## single iron atom on the (100) face of gold
r²SCAN+rVV10 results
minimum adatom–Au distance in the ground-state adsorption geometry: 2.52 Å
height above the topmost atom of the clean surface at the most stable adsorption site: 1.04 Å
Bader partial charge at the energetically preferred site: 0.74 e
magnitude of the Hirshfeld atomic spin population N↑ − N↓ of the adatom at the minimum-energy site: 3.37 μB